{"formula": "σ-Ta11Pt4(001) slab", "xc": "r²SCAN", "fluorine adsorption energy calculated with the r²SCAN functional [eV]": -2.307}
{"formula": "Dy2Fe14Al3(10-11) slab", "sg": "R3m, #160", "case": "slab: large", "xc": "r²SCAN", "fluorine adsorption energy calculated with the r²SCAN functional [eV]": -2.252}